DFT results

Q: What does r²SCAN give for N8Na4PaU3 in #166?
A: The U 5f orbital occupancy per atom is 2.7, the uranium 5f band centre (filled states only, valence band top at zero) is -1.61 eV, the N 2p orbital occupancy per atom is 3.9 and the nitrogen 2p band centre (filled states only, valence band top at zero) is -2.97 eV.

Q: What does r²SCAN give for Ga4Mn2Y in #139?
A: The Y 4d partial density of states at the Fermi level per eV per Y atom is 0.65, the Mn 3d partial density of states at the Fermi level per eV per Mn atom is 0.52, the Ga 4s partial density of states at the Fermi level per eV per Ga atom is 0.032 and the Ga 4p partial density of states at the Fermi level per eV per Ga atom is 0.17.

Task: estimate the r²SCAN result for As4Ba2Ir3 in #69.
Answer: L* 72, color coordinate a* -1, CIELAB yellow-blue coordinate b* -1 and chroma C* 2

Task: estimate the r²SCAN result for Ir4Ni5Si4 in #87.
Answer: hyperbolic bandwidth 0.00 eV and ⟨ε_2^inter⟩ (800–2500 nm) 42

Task: estimate the r²SCAN result for Ag2GaZn4 in #12.
Answer: L* 87, color coordinate a* 1, CIELAB yellow-blue coordinate b* -1 and chroma C* 1

Task: estimate the r²SCAN result for AgAl3Ge4La2 in #115.
Answer: La 5d partial density of states at the Fermi level per eV per La atom 0.39, La 4f partial density of states at the Fermi level per eV per La atom 0.13, Ag 4d partial density of states at the Fermi level per eV per Ag atom 0.034, Al 3p partial density of states at the Fermi level per eV per Al atom 0.20, Ge 4s partial density of states at the Fermi level per eV per Ge atom 0.043 and Ge 4p partial density of states at the Fermi level per eV per Ge atom 0.21

Q: What does r²SCAN give for the 119Sn Mössbauer spectrum of Pd15Sn4Sb in P4/mmm?
A: The mean IS (vs. CaSnO3 or SnO2) is 1.70 mm/s.

Q: What does r²SCAN give for GdNbO4 (gadolinium niobate) in #13?
A: The Pugh's ratio B/G is 2.36, the longitudinal acoustic velocity is 6.02 km/s, the transverse elastic wave velocity v_t is 3.13 km/s, the v_m is 3.50 km/s, the θ_Debye is 448 K and the amorphous limit of the lattice thermal conductivity is 1.3 W/m·K.

Task: estimate the r²SCAN result for FeMnNi6 in #123.
Answer: enthalpy of formation -0.18 eV per atom

Task: estimate the r²SCAN result for Mn4AuS8 in F-43m.
Answer: intensity reflection coefficient at 450 nm 38 %, intensity reflection coefficient at 550 nm 36 %, intensity reflection coefficient at 633 nm 37 % and intensity reflection coefficient at 650 nm 38 %

Task: estimate the r²SCAN result for Ag5F12Mg3 in #189.
Answer: saturation magnetization 0.044 T and Fermi-level spin polarization -71 %

Q: What does r²SCAN+rVV10 give for CsScP2SeS6 in C2?
A: The size of the Sc NMR quadrupolar coupling C_Q is 4.99 MHz, the max. NQR freq. (Sc) is 1.02 MHz, the electric field gradient (EFG) V_zz at phosphorus nuclei is 2.50 ×10²¹ V/m², the electric field gradient asymmetry η at the phosphorus nucleus is 0.21, the electric field gradient (EFG) V_zz at selenium nuclei is -49.4 ×10²¹ V/m² and the electric field gradient asymmetry η at the selenium nucleus is 0.39.

Q: What does r²SCAN give for NbPd2Zn in #123?
A: The product of resistivity and electron mean free path along the least favourable axis is 11.9 ×10⁻¹⁶ Ω m².

Task: estimate the r²SCAN result for Zn8GaAl2 in C2/m.
Answer: real part of the relative permittivity at 633 nm -28 and imaginary part of the dielectric constant at a wavelength of 633 nm 10

Task: estimate the r²SCAN result for CaO6RuSrY in #7.
Answer: mean net atomic charge of Sr from Bader analysis 1.61 e, mean net atomic charge of Ca from Bader analysis 1.61 e, mean net atomic charge of Y from Bader analysis 2.19 e, mean net atomic charge of Ru from Bader analysis 2.15 e and mean net atomic charge of O from Bader analysis -1.26 e

Task: estimate the r²SCAN result for Ge6Mg4Pt7 in #229.
Answer: C_abs/V of a small sphere in water (400–700 nm) 13 μm²/μm³ and C_abs/V of a small sphere in water (700–1350 nm) 4.6 μm²/μm³

Task: estimate the r²SCAN+U result for hexagonal BaFeO3.
Answer: mean net atomic charge of Ba from Bader analysis 1.60 e, mean net atomic charge of Fe from Bader analysis 1.93 e and mean net atomic charge of O from Bader analysis -1.18 e

Task: estimate the r²SCAN result for Ca3GeNi3 in #63.
Answer: real part of the relative permittivity at 633 nm -4.2 and imaginary part of the dielectric constant at a wavelength of 633 nm 13

Task: estimate the r²SCAN result for Ge2IrRhY2 in #26.
Answer: ⟨ε_2^inter⟩ (800–2500 nm) 25

Q: What does r²SCAN give for AuNi4Pu in #216?
A: The m(Pu) is 4.43 μ_B and the m(Ni) is -0.45 μ_B.

Q: What does r²SCAN give for Ag12Al5Ba2 in #166?
A: The electric field gradient (EFG) V_zz at barium nuclei is 8.39 ×10²¹ V/m², the electric field gradient asymmetry η at the barium nucleus is 0.00, the size of the Ba NMR quadrupolar coupling C_Q is 47.9 MHz and the max. NQR freq. (Ba) is 23.9 MHz.

Task: estimate the r²SCAN result for Mg4RhSn2 in #65.
Answer: hyperbolic bandwidth 0.00 eV and ⟨ε_2^inter⟩ (800–2500 nm) 22

Task: estimate the r²SCAN result for BaCuSn3 in #107.
Answer: average atomic basin volume of barium from Bader analysis 27.6 Å3, average atomic basin volume of copper from Bader analysis 18.6 Å3 and average atomic basin volume of tin from Bader analysis 29.5 Å3

Q: What does r²SCAN give for Cu2NiSc8 in #12?
A: The plasma frequency is 1.34 eV, the Fermi-surface rms average of v_F is 1.59 ×10⁵ m/s, the ρ_0λ product is 47.7 ×10⁻¹⁶ Ω m², the lowest free-carrier plasma energy is 1.16 eV, the ħω_p (max) is 1.42 eV and the figure of merit ρλ along the optimal transport axis is 40.9 ×10⁻¹⁶ Ω m².

Q: What does r²SCAN+rVV10 give for Al2K2PuSb4 in #12?
A: The net magnetization is 0.00 Bohr magnetons per atom.

Task: estimate the r²SCAN result for B4Ir5Ru in #12.
Answer: density of states at the Fermi level with spin-orbit coupling 0.30 per eV per atom and cohesive energy with SOC 6.53 eV per atom

Q: What does r²SCAN+U give for Ag2Cu2F7 in #12?
A: The Ag 4d orbital occupancy per atom is 9.6, the band center ε_4d − E_F of occupied Ag states is -1.82 eV, the Cu 3d orbital occupancy per atom is 9.1, the band center ε_3d − E_F of occupied Cu states is -3.45 eV, the F 2p orbital occupancy per atom is 5.7 and the band center ε_2p − E_F of occupied F states is -3.91 eV.

Q: What does r²SCAN+rVV10 give for AuBa2Bi5 in #107?
A: The density of states at the Fermi level with spin-orbit coupling is 0.56 per eV per atom.

Task: estimate the r²SCAN+rVV10 shifted to the HSE06 gap result for C12H26N6O8 in P-1.
Answer: n_∞ 1.62, ε_∞ 2.61, 589 nm refractive index 1.63, birefringence in the long-wavelength limit 0.236, Δn at 589 nm 0.247 and Abbe coefficient 58

Task: estimate the r²SCAN result for SnZn in #194.
Answer: enthalpy of formation 0.11 eV per atom

Q: What does r²SCAN give for PSbTiZr in #187?
A: The volume per atom is 19.6 Å^3/atom.

Task: estimate the r²SCAN+rVV10 result for Br8Li2Pb3 in #12.
Answer: m_h* at 9° from [10−1] 0.65 m_0, hole effective mass along the b axis 2.5 m_0 and m_h* at 26° from [101] 2.6 m_0